Simulation summary

Sr2MnTiO6 (P4/mmm, tetragonal) / r²SCAN / net magnetization 0.00 μB per atom
Ba5Hf2S11 (P1, triclinic) / r2SCAN+rVV10 / net magnetization 0.00 μB per atom
Mg14BeAl (P4/mmm, tetragonal) / r²SCAN / net magnetization 0.00 μB per atom
CaNdAlO4 (Pnma, orthorhombic) / HSE (remark: 4f moments left out) / net magnetization 0.00 μB per atom
Li3InO3 (R-3) / r2SCAN+rVV10 / net magnetization 0.00 μB per atom
Lu2Cu3O7 (Pnnm, orthorhombic) / r²SCAN (remark: the magnetic order is undecided) / net magnetization 0.09 μB per atom
TaPd24Cu2Zn10Al11 (P-3m1, trigonal) / r²SCAN / net magnetization 0.00 μB per atom
Ag2HgTiO4 (P2/c, monoclinic) / HSE / net magnetization 0.00 μB per atom
Sr15LaTa7TcO24N8 (P1) / r2SCANh (remark: the magnetic order is undecided) / net magnetization 0.05 μB per atom
LaMg2TaN4 (I-42m, tetragonal) / r²SCAN / net magnetization 0.00 μB per atom
CuHgBe2GaTe5 (C222_1, orthorhombic) / r2SCAN+rVV10 / net magnetization 0.00 μB per atom
HfSnO4 (Pmmm, orthorhombic) / r²SCAN / net magnetization 0.00 μB per atom
MnFe6Si (Pm-3, cubic) / r²SCAN / net magnetization 1.43 μB per atom
Sr4MgSiTe2Se (P6_3/mmc, hexagonal) / r2SCAN+rVV10 / net magnetization 0.00 μB per atom
calcium orthogermanate (Pnma, orthorhombic) / r²SCAN / net magnetization 0.00 μB per atom
Ca4Ga2As2S3 (R-3m, rhombohedral) / r²SCAN / net magnetization 0.00 μB per atom
Be2AsBr (Pna2_1, orthorhombic) / r2SCAN+rVV10 / net magnetization 0.00 μB per atom
W6MoSi14N28 (R3, rhombohedral) / r2SCAN+rVV10 / net magnetization 0.00 μB per atom
neodymium tantalate (I222, orthorhombic) / r²SCAN (remark: 4f moments left out) / net magnetization 0.00 μB per atom
HgCd(OH)2F2 (P2_1, monoclinic) / HSE06+D3 / net magnetization 0.00 μB per atom
marcasite iron ditelluride (Pnnm, orthorhombic) / r²SCAN / net magnetization 0.00 μB per atom
Au3Ga2 (P4_132, cubic) / r²SCAN / net magnetization 0.00 μB per atom
RuSiAsP (Pmc2_1, orthorhombic) / GGA-PBEsol / net magnetization 0.00 μB per atom
CaHfTeO6 (Pna21) / r²SCAN / net magnetization 0.00 μB per atom